Calculated properties

adsorbate-free Si(001)-(2×1), reaction SiH4(g) → SiH3* + H* (dissociative adsorption) at neighbouring atoms of two dimers in one row (bare Si and bare Si), surface supercell of 2.36 nm² / r2SCAN+rVV10 (remark: a state with two lone dangling bonds may have a lower, spin-polarized form) / zero-point correction to the reaction energy (from the separated reactants to the product): 0.06 eV